When AgSb (Cmcm) is calculated with r2SCAN+rVV10, the reflectance at a wavelength of 450 nm is 65 %, the reflectance at a wavelength of 550 nm is 70 %, the reflectance at a wavelength of 633 nm is 73 % and the reflectance at a wavelength of 650 nm is 74 %.
We ran DFT (r2SCAN) on NiPdS₂ (P4̄m2) and found that its reflectance at a wavelength of 450 nm is 44 %, its reflectance at a wavelength of 550 nm is 46 %, its reflectance at a wavelength of 633 nm is 46 % and its reflectance at a wavelength of 650 nm is 46 %.
When Sr₂Pd₃AuSb₄ (P4̄m2) is calculated with DFT (r2SCAN), the reflectance at a wavelength of 450 nm is 35 %, the reflectance at a wavelength of 550 nm is 39 %, the reflectance at a wavelength of 633 nm is 53 % and the reflectance at a wavelength of 650 nm is 55 %.
When LaCu₉Zn₃ (C2/m) is calculated with DFT (r2SCAN), the reflectance at a wavelength of 450 nm is 57 %, the reflectance at a wavelength of 550 nm is 63 %, the reflectance at a wavelength of 633 nm is 75 % and the reflectance at a wavelength of 650 nm is 76 %.